* ordered CaMg$_{1.75}$Zn$_{0.25}$ (space group Amm2), +2% equibiaxial strain in (001): PBEsol first-shell Zn bond distance (max.) 3.629 Å, strain along the (001) plane normal -1.280 %
* LaTaO$_4$ (space group Cmc2$_1$), +3.6% equibiaxial strain in (001): PET-OMAD-S+D3(BJ) (machine-learned potential) elastic strain energy 26.33 meV atom⁻¹, average in-plane normal stress (+ tensile, − compressive) 7.715 GPa